First-principles data

## oxygen interstitial defect in amorphous In-Ga-Zn oxide of metal composition In:Ga:Zn = 1:1:4, site-averaged
HSE06 (relaxed in HSE06) results
remark: a learned potential made the glass; not checked against measurements, and a related check on crystals missed; the RPA puts such levels lower in energy
(0/2-) thermodynamic transition level below the conduction band edge: 1.06 eV

## interstitial O2 molecule in a-InGaZnO of composition In:Ga:Zn = 5:1:6, next to a void, where at charge 0 it settles as molecular O2 in the triplet state, both O atoms lacking bonds to metal cations
DD-PBE0 results
remark: a learned potential made the glass; not checked against measurements, and a related check on crystals missed; one site in one model
(0/-) thermodynamic transition level below the conduction band edge: 1.11 eV

## interstitial H in amorphous Ga-Zn oxide (Ga:Zn = 1:5), 150-atom sample no. 7
DFT-r2SCAN results
remark: a learned potential made the glass; not checked against measurements; the RPA puts such levels lower in energy
(+1/-1) transition level below the conduction band minimum (most stable site for each charge state, hydride only for charge -1): -0.86 eV

## interstitial H in amorphous In-Ga oxide (In:Ga = 3:1), 180-atom sample no. 4
HSE06 (relaxed in HSE06) results
remark: a learned potential made the glass; not checked against measurements; the RPA puts such levels lower in energy
(+1/-1) transition level below the conduction band minimum (most stable site for each charge state, hydride only for charge -1): -1.06 eV
defect level +1/-1 below EC (positive = below the CBM), with each charge state at its minimum-energy site: -0.85 eV

## oxygen vacancy in low-density amorphous InGaZnO4 (4.75 g/cm³), number of atoms: 168, sample index: 6
DD-PBE0 results
remark: a learned potential made the glass; not checked against measurements
defect level +2/0 below EC (positive = below the CBM), with each charge state at its minimum-energy site: 0.69 eV

## substitutional N at the O site in a-InGaZnO with In:Ga:Zn = 1:3:2, at an O position whose bonds measured 1.82 and 1.83 Å to Ga and 1.99 Å to Zn before the defect was introduced
HISS results
remark: a learned potential made the glass; not checked against measurements, and a related check on crystals missed; a single hole may be bound too weakly; one site in one model
(+/0) thermodynamic transition level below the conduction band edge: 1.93 eV
(0/-) thermodynamic transition level below the conduction band edge: 1.51 eV
(+/0) thermodynamic transition level above the valence band edge: 1.90 eV
(0/-) thermodynamic transition level above the valence band edge: 2.32 eV

## H-for-N substitution in a suspended h-BN monolayer
r2SCAN+rVV10 + SOC results
remark: the conduction band edge is a weakly bound state; such values missed their lab check
(2+/+) thermodynamic transition level below the conduction band edge: 6.23 eV
(+/0) thermodynamic transition level below the conduction band edge: 5.39 eV
(0/-) thermodynamic transition level below the conduction band edge: 0.35 eV

## substitutional F at the O site in a-InGaZnO with In:Ga:Zn = 2:1:1, in place of an O atom that was bonded to two Zn (1.91, 1.95 Å) and two In (2.18, 2.28 Å)
HISS results
remark: a learned potential made the glass; not checked against measurements; one site in one model; includes a lasting rearrangement of the glass
(+/-) thermodynamic transition level below the conduction band edge: -0.85 eV

## an interstitial O2 molecule in amorphous In-Ga-Zn oxide (In:Ga:Zn = 1:2:1), at a site beside a void where it rests at charge 0 as a triplet O2 molecule, with O bonded to Zn at 2.37 Å, and O bonded to no metal
DFT-r2SCAN results
remark: a learned potential made the glass; not checked against measurements, and a related check on crystals missed; one site in one model; includes a lasting rearrangement of the glass
(0/2-) thermodynamic transition level below the conduction band edge: 0.52 eV
(0/-) thermodynamic transition level below the conduction band edge: 0.65 eV
(-/2-) thermodynamic transition level below the conduction band edge: 0.39 eV

## substitutional N at the O site in a-InGaZnO with In:Ga:Zn = 10:1:1, site-averaged
DFT-r2SCAN results
remark: a learned potential made the glass; not checked against measurements, and a related check on crystals missed; the RPA puts such levels lower in energy
(+/-) thermodynamic transition level below the conduction band edge: 0.27 eV

## substitutional F at the O site in a-InGaZnO with In:Ga:Zn = 1:1:2, site-averaged
DFT-r2SCAN results
remark: a learned potential made the glass; not checked against measurements; some of its traps are shallow in r2SCAN, and may ionise in a larger cell
(+/-) thermodynamic transition level below the conduction band edge: -0.72 eV

## an O vacancy in amorphous In-Ga-Zn oxide (In:Ga:Zn = 4:2:3), mean over samples
HSE06 (relaxed in HSE06) results
remark: a learned potential made the glass; not checked against measurements; the RPA puts such levels lower in energy
defect level +2/0 below EC (positive = below the CBM), with each charge state at its minimum-energy site: -0.24 eV